| Formula | Case | Functional | e²qQ/h for ⁶⁹Ga [MHz] | Spin density integrated over the atom's Voronoi cell [electrons] |
|---|---|---|---|---|
| α-GaN | Pt_Ga, charge 0, spin 3/2, about C3v symmetry, nucleus: Ga with 4 N at 1.93 to 1.95 Å, 3.21 Å from the atom with the most spin, mean of 6 alike | r2SCAN on HSE06 geometries | -4.51 | 0.009 |